Computed values

cubic BZO (Pm-3m, No. 221), cubic perovskite structure, in tension along [111], other stresses relaxed | r2SCAN (remark: past the first instability in r2SCAN) | strain energy at 52.5% tensile strain: 1624.2 meV per atom | strain energy at 55% tensile strain: 1735.4 meV per atom | strain energy at 57.5% tensile strain: 1845.0 meV per atom
uncovered (10-10) face of ZnO in the wurtzite structure, reaction InMe2* → InMe* + Me* (further dissociation; following InMe3 → InMe2* + Me*; the grafted In is bonded to two O of the surface), 1.34 nm² cell | RPBE//r2SCAN+rVV10 (remark: not checked against measurements) | barrier height: 0.36 eV
hydrogen-terminated germanium (111) with one Ge-H bond per top-layer atom, etch step (*Ge)SiHCl2 → *GeH + SiCl2(g) (SiCl2 leaving), 1.25 nm² cell | HSE06-D3(BJ)//r2SCAN+rVV10 with a ωB97M-V cluster correction (remark: r2SCAN+rVV10 missed its lab check on barriers) | ΔE‡: 2.23 eV | largest forward energy span between any two states of the reaction profile, including desorption: 2.23 eV
non-crystalline In–Ga–Zn oxide with [In]:[Ga]:[Zn] = 1:3:6, In atom (neighbours O at 2.06, 2.09, 2.11, 2.16 and 2.18 Å; nearest metal Zn at 3.07 Å), defect-free, quenched sample 8 | LAK ΔSCF on r2SCAN geometries (remark: not checked against measurements; a learned potential made the glass) | core-electron binding energy shift ΔCEBE of In 3d from the In mean in the defect-free film: 0.08 eV
second intermediate in the aqueous oxidation of the Si-H bond of Si(CH3)3-H (a cluster model of hydrogen-rich SiC or SiCO) by HO2⁻, 3 further explicit waters, etchant at 1 mol/L, multistep oxidation; at this point: with the bond broken and a new group on the center | ωB97M-V/SMD//B3LYP-D4 | IAO partial charge of the central Si: 1.59 e | q_IAO(leaving H): -0.55 e | Wiberg bond order (WBO) of the new silicon–oxygen bond: 0.72
orthorhombic nickel monosilicide (Pnma, No. 62), diffusion of interstitial bromine, at rest Br takes a site of Si and pushes that atom out | r2SCAN (remark: not checked against measurements; the small cell strains the interstitial, raising its energy; the small cell strains the saddle, raising its energy; reaching this path from the most stable site may cost more) | 3D migration energy barrier Em without zero-point correction: 2.24 eV | zero-point-corrected energy barrier to three-dimensional migration: 2.24 eV
non-crystalline In–Ga–Zn oxide with [In]:[Ga]:[Zn] = 1:4:1, Ga atom (bonded to 4 O; 3.74 Å from the defect) at an O vacancy holding one H (charge -1; as H on metal; the missing O was bonded to 3 Ga and 1 Zn; nearest metals Ga at 1.5 Å, Ga at 1.8 Å, Zn at 2.2 Å, Ga at 2.4 Å and Zn at 3.4 Å) | r2SCAN (remark: such values missed their lab check; a learned potential made the glass; it may ionize in a larger cell; metals trap two of the electrons, and in HSE06 such forms are almost never as stable as charge +1) | nuclear quadrupole coupling constant C_Q of ⁷¹Ga: -13.0 MHz | electric field gradient asymmetry parameter: 0.40
amorphous In-Ga-Zn oxide (In:Ga:Zn = 10:1:1), O atom (neighbours Ga at 1.85 Å (which has 4 O), In at 2.15 Å (6 O), In at 2.17 Å (5 O), In at 2.31 Å (6 O)), defect-free, quenched sample 5, 1 eV broadening, energy scale calibrated to ZnO's measured peak | r2SCAN with a full core hole (remark: not checked against measurements; a learned potential made the glass) | maximum cross-section σ_max of the 1st of 2 O K-edge absorption peaks: 1.26 Mb | σ_abs at O K-edge peak 2 of 2: 0.73 Mb
inward migration of atomic oxygen at the (100) surface of tungsten, 1.2 O atoms/nm², from its most stable site up to 2.15 Å deep to that 2.15 to 4.3 Å deep | BEEF-vdW + harmonic transition-state theory on rescaled rev-vdW-DF2 geometries and vibrations (remark: the same calculation in rev-vdW-DF2 missed its lab check) | base-10 logarithm of the rate constant in s⁻¹ at 200 °C: 7.1 | base-10 logarithm of the rate constant in s⁻¹ at 300 °C: 8.0 | base-10 logarithm of the rate constant in s⁻¹ at 400 °C: 8.7
gallium zinc oxide (amorphous, 2 Ga per 1 Zn), O atom (neighbours Ga at 1.88 Å (which has 4 O), Ga at 1.93 Å (5 O), Zn at 1.94 Å (4 O)), defect-free, quenched sample 6, 1 eV broadening, energy scale calibrated to ZnO's measured peak | r2SCAN with a full core hole (remark: not checked against measurements; a learned potential made the glass) | maximum cross-section σ_max of the 1st of 3 O K-edge absorption peaks: 1.25 Mb | σ_abs at O K-edge peak 2 of 3: 0.70 Mb | absolute height of the 3rd of 3 oxygen K-edge absorption peaks: 0.89 Mb
fluorinated monoclinic HfO2(-111), with 18.3 F per nm², one impact of a neutral 25 eV Ne atom, incident along the normal, on a line that passes 1.14 Å from F 1.0 Å above the top and 1.30 Å from Hf 0.5 Å below the top, slab at 0 K, depths below the host's highest atom, negative above it | r2SCAN molecular dynamics (remark: one trajectory, not a mean) | ΔE_pot at 0.8 fs: 0.00 eV | ΔE_pot at 5 fs: 0.16 eV | ΔE_pot at 9.3 fs: 1.93 eV | ΔE_pot at 13.9 fs: 5.60 eV | ΔE_pot at 19.1 fs: 3.99 eV | ΔE_pot at 24.7 fs: 9.93 eV
the gas-phase protolysis Pt(CH3)3Cp + N2H4 → Pt(NH2NH)(CH3)3 + CpH | transition-state theory with Eckart tunneling on ωB97M-V//ωB97X-D3(BJ) (remark: this method missed its lab check on rates) | high-pressure-limit log₁₀(reaction efficiency per collision) at 100 °C: -20.5 | high-pressure-limit log₁₀(reaction efficiency per collision) at 200 °C: -17.5 | high-pressure-limit log₁₀(reaction efficiency per collision) at 300 °C: -15.5 | high-pressure-limit log₁₀(reaction efficiency per collision) at 400 °C: -14.1
non-crystalline In–Ga–Zn oxide with [In]:[Ga]:[Zn] = 2:3:1, Ga atom (bonded to 4 O; 3.54 Å from the defect) at an O vacancy holding one H (charge -1; as H on metal; the missing O was bonded to 1 In, 2 Ga and 1 Zn; nearest metals In at 1.6 Å, Ga at 2.0 Å, Ga at 2.1 Å, Zn at 2.7 Å and Ga at 3.5 Å) | LAK on r2SCAN geometries (remark: such values missed their lab check; a learned potential made the glass; it may ionize in a larger cell; metals trap two of the electrons, and in HSE06 such forms are almost never as stable as charge +1; the sign means little, as η is near 1) | nuclear quadrupole coupling constant C_Q of ⁷¹Ga: -9.2 MHz
CH3C(O)CHCCCH* + O* -> CH2C(O)CHCCCH* + OH* on Rh (100) | harmonic transition-state theory on RPBE//rev-vdW-DF2 | 200 °C forward rate constant per site at unit coverages, log10(k/s⁻¹): 3.0 | 300 °C forward rate constant per site at unit coverages, log10(k/s⁻¹): 4.5 | 400 °C forward rate constant per site at unit coverages, log10(k/s⁻¹): 5.6 | log10 kb (s⁻¹ per site, unit coverages) at 300 °C: 3.8
interstitial oxygen in low-density amorphous InGaZnO4 (4.75 g/cm³), mean over sites | HSE06 (relaxed in HSE06) + transition-state theory with r2SCAN prefactors (remark: a learned potential made the glass; not checked against measurements; a lower hop is often missed) | decimal logarithm of the per-second rate at which the extra oxide ion moves on over the lowest barrier, charge -2, at 100 °C: 3.1 | decimal logarithm of the per-second rate at which the extra oxide ion moves on over the lowest barrier, charge -2, at 250 °C: 5.9 | decimal logarithm of the per-second rate at which the extra oxide ion moves on over the lowest barrier, charge -2, at 400 °C: 7.5
pristine (001) facet of monoclinic-phase ZrO2, ordered monolayer of the phosphonic acid C12H27O3P (R-PO(OH)2 → RPO3H* + H*, R = dodecyl, H* on a surface anion), 2.48 molecules per nm², 2 per cell | rev-vdW-DF2 (remark: protons moved, so the layer isn't quite the equation's product; includes a rearrangement of the surface) | count of tail torsion angles in the gauche state: 0 per cell | average number of bonds anchoring the adsorbate to the surface: 4.5 per molecule | average length of the bonds between the molecule's oxygen and surface zirconium: 2.34 angstrom
surface step CH2CHCH2* → CH2CHCH* + H* on the Si-terminated (011) facet of MnP-structured RhSi (axis convention b < a < c) at 10.1 Si/nm² precoverage, 1.58 nm² cell | RPBE//rev-vdW-DF2 (remark: not checked against measurements; the surface itself rearranges; an adsorbed state may be short-lived; the search may have missed a lower arrangement of the layer) | ΔEr (each adsorbed species calculated separately): -0.14 eV
otherwise Cl-covered Ge(001) with a (2×1) reconstruction, reaction I* + H* → HI(g) (recombinative desorption) at the two atoms of one dimer (Ge-I and Sn-H), 2.56 nm² cell | HSE06-D3(BJ)//r2SCAN+rVV10 with a ωB97M-V cluster correction (remark: not checked against measurements) | reaction energy with products at infinite separation: 1.94 eV | reaction energy ΔE before by-product desorption, products adsorbed: 1.09 eV | energy required to desorb the gaseous product: 0.85 eV
the reaction 2 ZrCp2Cl2(g) + 6 H2(g) + 2 SiH4(g) → ZrSi2(s) + ZrCl4(g) + 10 C2H4(g) | optB88-vdW//rev-vdW-DF2 (remark: this method missed its lab check, putting depositions too far uphill) | ΔEel for the reaction: 2.63 eV | ΔG at 200 °C with each gas at 1 bar: 1.65 eV | ΔG at 300 °C with each gas at 1 bar: 1.21 eV | ΔG at 400 °C with each gas at 1 bar: 0.80 eV
wurtzite aluminum nitride (P6_3mc, No. 186), H_i-Zr_Al complex, charge +1, spin 1/2, about Cs symmetry, nucleus: Al with 4 N at 1.88 to 1.90 Å, 3.92 Å from the atom with the most spin, mean of 2 alike | HSE06 (remark: this charge is never the stable one; the isotropic part lacks core polarization) | a_iso(²⁷Al): 25.2 MHz | ²⁷Al anisotropic hyperfine constant b (A∥ = a + 2b): 3.17 MHz
Si0.5Ge0.5(100)-(2×1), with one H on each dimer atom, etch step (*Ge)2(*SiH)Ge• + SF6(g) → (*Ge)2(*SiH)GeF + SF5(g) (the dangling bond taking F from SF6), 1.22 nm² cell | HSE06-D3(BJ)//r2SCAN+rVV10 (remark: this method missed its lab check on barriers; one random arrangement of the alloy; semilocal DFT tends to lower or remove radicals' barriers) | ΔE‡ relative to the adsorbed reactants: 0.67 eV | E(TS) − E(separated reactants): 0.42 eV | reverse barrier from the adsorbed products: 1.16 eV | largest forward energy span between any two states of the reaction profile, including desorption: 0.67 eV
SnO2 (rutile, P4₂/mnm, clean (110) surface), ligand transfer O* + COF2 → O-COF* + F*, which hands F to a top Sn atom (originally bonded to 5 O), 1.29 nm² cell | ωB97M-V//r2SCAN+rVV10 (remark: not checked against measurements; sensitive to the slab's thickness) | initial-state adsorption energy E_ads (negative values indicate binding): -1.79 eV | reaction energy with the separated reactants as the zero of energy: -2.70 eV
α-cristobalite SiO2(101) with 4.9 single silanols per nm², C atom (in a molecule with no bond to the surface; bonded to H, 2 C and Hf; one of 10 alike) of intact adsorbed HfCp2Cl2, coverage 0.61 per nm² | HSE06 ΔSCF on r2SCAN+rVV10 geometries (remark: not checked against measurements) | core-level C 1s binding-energy shift (relative to C bonded to H, 2 C and Hf in gaseous HfCp2Cl2): -0.03 eV
As vacancy with extra O near the As-terminated GaAs(001)/Al2O3 interface, 0.7 Å into the GaAs from interface 1, the upper As-terminated (001) face of GaAs against Al2O3 | HSE06 (remark: one site in one model; a metastable level; this method missed its lab check) | (0/-1) charge transition level above the VBM of GaAs: 0.29 eV
Si(111) slab with H atoms on the remaining surface sites, band of the Si-Si stretch of SiH3 bonded to Si (mixed with the motion of the slab's own bonds; 2 modes per cell) at the reacting site after the step Si2H6(g) → SiH3* + SiH3* (at two neighbouring top atoms (bare Si and bare Si)), 1.2 nm² cell | PBEsol (remark: not checked against measurements; the product may have lower forms) | infrared intensity per cell for polarization perpendicular to the surface: 0.2 km/mol
fluorinated hexagonal La2O3(0001), with 15.0 F per nm², band of the antisymmetric La-F stretch of F bonded to three La (mixed with the antisymmetric La-F stretch of F bonded to four La; La-F stretch of F bonded to three La; 4 modes per cell), 1.2 nm² cell | rev-vdW-DF2 (remark: such values missed their lab check in r2SCAN+rVV10; one of several forms of this termination; less sure, as it couples to atoms that were held) | harmonic vibrational frequency (intensity-weighted average): 312 cm-1
clean (10-10)-oriented GaN surface, surface Ga atom (bonded to 3 N, and to C of the adsorbate; 0.1 Å below the adsorbate-free surface's top heavy atom) beside intact adsorbed hexafluoroacetylacetone (enol), coverage 1.01 per nm² | HSE06 ΔSCF on r2SCAN+rVV10 geometries (remark: its lab check passed, but had no case like this; its calibration, in a metal, may not carry over; at best metastable, as a reacted form is lower) | Ga 2p3/2 core-level binding energy (CLBE, from the surface's pre-adsorption vacuum level, aligned to one measured peak): 1122.25 eV
single Cl2 on free-standing 1L 1H-MoS2 (one molecule) with one Mo and all six of its S neighbours missing | r2SCAN+rVV10 (remark: r2SCAN+rVV10 missed its lab check on the few such cases measured; the empty opening is metastable; one such state, which may not be the lowest) | energy relative to the free gas, dissociated and chemisorbed: -6.63 eV
La_Ti in the TiN(001)/m-HfO2(010)/TiN(001) stack with 7.5 excess O per nm², in the electrode's outer plane at interface 1, at a site bonded to 5 N + 1 O, 9.4×10¹³ per cm² | LAK (remark: one site in one model; only its sign was checked against measurements) | ΔΦB,n (> 0 when the effective work function increases): -0.02 eV
gas-phase oxidative addition Ir(hfac)(CO)2 + NH3 → IrH(hfac)(NH2)(CO)2, hfac: hexafluoroacetylacetonate | ωB97X-D3(BJ) | molar activation entropy from infinitely separated reactants along the singlet reaction path at 1 bar and 298 K: -136.1 J/(mol K) | ΔZPVE from the separated reactants to the singlet TS: -5.2 kJ mol⁻¹
zircon-type ZrSiO4, Va_Si-Va_O complex, charge -1, spin 1/2, about C1 symmetry, nucleus: Zr with 8 O at 1.92 to 2.38 Å, 4.51 Å from the atom with the most spin | DD-PBE0 on HSE06 geometries (remark: this charge is never the stable one; the sign means little, as η is near 1) | e²qQ/h (⁹¹Zr): 43.4 MHz
cubic aluminum (Fm-3m, No. 225), Br bound to a monovacancy, vacancies in equilibrium, under 1 bar of Br2, if no compound forms | r2SCAN+rVV10 on rescaled r2SCAN geometries (remark: not checked against measurements) | log10 of the equilibrium concentration of dissolved Br in atoms per host atom at 100 °C: -31.5 | log10 of the equilibrium concentration of dissolved Br in atoms per host atom at 400 °C: -19.1 | log10 of the equilibrium concentration of dissolved Br in atoms per host atom at 800 °C: -13.3